{"compound": "ZnGeSbP", "space_group": "Cc, #9", "method": "r²SCAN+rVV10", "heat of formation [eV/atom]": -0.12}